Calculated properties

At the DFT (PBEsol) level, a slab cut parallel to the (110) plane of Pt2YCa (roughly 10 angstroms thick, using the ordered phase's crystallographic axes, outermost calcium atoms replaced by barium) shows a work function of 2.68 eV.

At the DFT (r2SCAN) level, a slab cut parallel to the (100) plane of Au8Pd2Y (roughly 7 angstroms thick, using the ordered phase's crystallographic axes, outermost gold atoms replaced by copper) shows a work function of 4.61 eV.

According to DFT (r2SCAN), the (110) surface of LaYInGa (space group P4mm) (13.0 Å film) has a work function of 3.41 eV.

According to r2SCAN+rVV10+SOC, a nanosheet of Nb2PtSe6 (space group C2/m) (2-layer) has a work function of 5.25 eV.